Computed values

- BaCa₂RuO₅ (space group Immm), neutral v_O: r²SCAN ΔM_tot per vacancy 0.20 μB
- LaAsTe (space group Pnma), neutral v_Te: r²SCAN ΔM_tot per vacancy 0.00 μB
- CuCdAlTe₃ (space group C222₁), neutral v_Cu: r²SCAN+rVV10 ΔM_tot per vacancy 0.00 μB
- CuAu-ordered Ga₀.₅Al₀.₅As (space group P4̄m2), neutral v_Al: r²SCAN ΔM_tot per vacancy 2.72 μB
- Ba₃Pt₂Zn₂As₄ (space group P3̄m1), neutral v_Ba: r²SCAN ΔM_tot per vacancy 0.00 μB
- Ag2BeSiTe4 (space group I-4), neutral Te vacancy: r²SCAN+rVV10 ΔM_tot per vacancy 0.00 μB
- Sc2GaP (space group Cmcm), neutral Ga vacancy: r²SCAN ΔM_tot per vacancy 0.99 μB
- BiRu2O6 (space group P-31m), neutral O vacancy: r²SCAN ΔM_tot per vacancy 0.00 μB
- CaPbAl₄O₈ (space group Imm2), neutral v_Al: r²SCAN ΔM_tot per vacancy 1 μB
- LiLaBi2 (space group P4/nmm), neutral La vacancy: r²SCANh ΔM_tot per vacancy 0.00 μB
- PrThRh₂ (space group Amm2), neutral v_Pr: r²SCAN (remark: 4f moments left out) ΔM_tot per vacancy 0.00 μB
- CdSiP₂ chalcopyrite, neutral v_Cd: r²SCAN+rVV10 (remark: unsure) ΔM_tot per vacancy 0.00 μB
- Ba₂BiFeS₅ (space group Pnma), neutral v_Bi: r²SCAN+rVV10 ΔM_tot per vacancy 1 μB
- CuZnS₂ (space group I4̄2d), neutral v_Cu: r²SCAN ΔM_tot per vacancy 0.00 μB
- BiScSe₃ (space group Pnma), neutral v_Se: r²SCAN+rVV10 ΔM_tot per vacancy 0.00 μB
- Ag₂HgGeSeS₃ (space group Pc), neutral v_S: r²SCAN+rVV10 ΔM_tot per vacancy 0.00 μB
- KCuTe (space group P6₃/mmc), neutral v_Cu: r²SCAN+rVV10 ΔM_tot per vacancy 0.00 μB
- Ag₂HgGeTe₂S₂ (space group C2), neutral v_Ag: r²SCAN+rVV10 ΔM_tot per vacancy 0.00 μB
- ordered AgInTe₀.₅S₁.₅ (space group C2), neutral v_In: r²SCAN ΔM_tot per vacancy 0.88 μB
- Y₂TiN₃ (space group P3̄m1), neutral v_N: r²SCAN ΔM_tot per vacancy 0.00 μB
- KAg₆Se₄ (space group I4/mmm), neutral v_Ag: r²SCAN ΔM_tot per vacancy 0.00 μB
- D03 Fe3Ga (space group Fm-3m), neutral Fe vacancy: r²SCAN ΔM_tot per vacancy -2.4 μB
- BaPd2Zn2 (space group Fddd), neutral Ba vacancy: r²SCAN ΔM_tot per vacancy 0.00 μB
- Ba2Mg15Al2 (space group C2/m), neutral Mg vacancy: r²SCAN+rVV10 ΔM_tot per vacancy 0.00 μB
- SrPtIn (space group Pnma), neutral v_Sr: r²SCAN ΔM_tot per vacancy 0.00 μB
- AgZn₂GaSe₄ (space group I4̄2m), neutral v_Se: HSE06 ΔM_tot per vacancy 0.00 μB
- antiperovskite La₃AlN (space group Pm3̄m), neutral v_N: r²SCAN ΔM_tot per vacancy 0.00 μB
- Li7O2Cl3 (space group I4/mmm), neutral Li vacancy: r²SCAN ΔM_tot per vacancy 1 μB
- wurtzite CdTe, neutral v_Te: r²SCAN+rVV10 ΔM_tot per vacancy 0.00 μB
- molybdenite (MoS₂) (space group P6₃/mmc), neutral v_Mo: r²SCAN+rVV10 ΔM_tot per vacancy 0.00 μB
- Nd2TeS2 (space group P-3m1), neutral S vacancy: r²SCAN (remark: 4f moments left out) ΔM_tot per vacancy 0.00 μB
- NaSn₃Se₆ (space group C2/m), neutral v_Se: r²SCAN ΔM_tot per vacancy 0.00 μB